Simulation summary

Q: What does r2SCAN meta-GGA give for monoclinic PbZn₄S₃Se₂ (C2/m, monoclinic)?
A: The orientationally averaged effective hole mass (harmonic average) is 0.341 mₑ.

Q: What does TASK give for tetragonal In₄GaAl₃Sb₈ (I4̄m2, tetragonal)?
A: The orientationally averaged effective hole mass (harmonic average) is 0.128 mₑ.

Task: estimate the DFT (PBEsol) result for monoclinic GaBP₂ (Cm, monoclinic).
Answer: orientationally averaged effective hole mass (harmonic average) 0.336 mₑ, arithmetic mean of the Voigt and Reuss shear moduli 82.18 GPa, Young's modulus E in the Hill approximation 199.1 GPa, maximum phonon frequency at Γ (simulation cell) 710.8 cm-1, BP–GaP mixing energy (P63mc endmembers as reference) 218.7 meV/atom and Poisson's ratio (Voigt–Reuss–Hill average) 0.211

Q: What does DFT (PBEsol) give for monoclinic Ag₃AlGa₂O₆ (C2/m, monoclinic) (remark: doubtful)?
A: The orientationally averaged effective hole mass (harmonic average) is 0.687 mₑ.

Task: estimate the DFT (PBEsol) result for cubic BaLa₂O₄ (Fd3̄m, cubic).
Answer: orientationally averaged effective hole mass (harmonic average) 1.298 mₑ, arithmetic mean of the Voigt and Reuss shear moduli 28.19 GPa, Young's modulus E in the Hill approximation 76.92 GPa, C11 119.2 GPa and C12 82.30 GPa

Task: estimate the r2SCAN meta-GGA result for Na3LiSr2O4 (Cm) (remark: doubtful).
Answer: orientationally averaged effective hole mass (harmonic average) 1.779 mₑ

Task: estimate the MGGAC result for orthorhombic CdZn₃S₂Se₂ (Amm2, orthorhombic).
Answer: orientationally averaged effective hole mass (harmonic average) 0.459 mₑ

Task: estimate the DFT-LDA result for rhombohedral Mg₂Zn₃Se₄Te (R3m, rhombohedral).
Answer: orientationally averaged effective hole mass (harmonic average) 0.387 mₑ

Q: What does DFT (PBEsol) give for monoclinic Al₅Sb₃As₂ (Cm, monoclinic)?
A: The orientationally averaged effective hole mass (harmonic average) is 0.199 mₑ.

Q: What does DFT (PBEsol) give for Ga2Sc3N5 (C2/m)?
A: The orientationally averaged effective hole mass (harmonic average) is 0.453 mₑ, the arithmetic mean of the Voigt and Reuss shear moduli is 132.2 GPa, the Young's modulus E in the Hill approximation is 328.4 GPa, the Poisson's ratio (Voigt–Reuss–Hill average) is 0.242 and the longitudinal wave velocity of the polycrystalline aggregate is 8.444 km/s.

Q: What does r2SCAN meta-GGA give for tetragonal KTaN₂ (I4̄2d, tetragonal)?
A: The orientationally averaged effective hole mass (harmonic average) is 0.969 mₑ.

Q: What does r2SCAN meta-GGA give for orthorhombic Li₂InCl₃ (Immm, orthorhombic)?
A: The orientationally averaged effective hole mass (harmonic average) is 0.755 mₑ.

Task: estimate the r2SCAN+D3(BJ) result for trigonal Sr₂OsO₆ (P3̄, trigonal).
Answer: orientationally averaged effective hole mass (harmonic average) 1.831 mₑ

Task: estimate the HSE06+D3(BJ) result for monoclinic In₂Si₂TeS₅ (Cm, monoclinic).
Answer: orientationally averaged effective hole mass (harmonic average) 0.710 mₑ, arithmetic mean of the Voigt and Reuss shear moduli 22.33 GPa, Young's modulus E in the Hill approximation 56.31 GPa, maximum phonon frequency at Γ (simulation cell) 592.0 cm-1, InSiTe₃–InSiS₃ mixing energy (P3̄1m endmembers as reference) 15.98 meV/atom and Poisson's ratio (Voigt–Reuss–Hill average) 0.261

Q: What does r2SCAN meta-GGA give for In2SSeTe (Cm)?
A: The orientationally averaged effective hole mass (harmonic average) is 0.775 mₑ.

Task: estimate the EV93 result for tetragonal BeCd₂S₂Se (I4̄m2, tetragonal).
Answer: orientationally averaged effective hole mass (harmonic average) 0.440 mₑ